Within HSE06 hybrid DFT, the orthorhombic LaAuO$_{3}$(100) surface in Pbcm (outermost layer LaO$_{2}$, subsurface O, from the bulk band edges) is found to have an electron affinity of 2.54 eV.
The (101) surface of C28H28Br2Cd2N4O10 in P-1 (ending in O over H, from the bulk band edges) was studied in HSE06 hybrid DFT, where its electron affinity equals 2.78 eV.